Task: estimate the hybrid DFT (HSE06) result for Ta<sub>3</sub>Nb<sub>5</sub>Co<sub>8</sub> (Cm, monoclinic) (remark: doubtful: it includes the strain energy of another functional's geometry).
Answer: energy of mixing ΔE<sub>mix</sub> (reference states: TaCo and NbCo, both in space group Cmcm) -0.415 meV/atom